Simulation summary

We ran r2SCAN+rVV10 on AlCrPtSe4 in C2/m (remark: the magnetic order is undecided) and found that its magnetic moment is 0.0 μB/atom.
When HLi2O4Ta(101) surface in I-4 is calculated with DFT-r2SCAN, the surface energy σ is 0.5 J/m^2.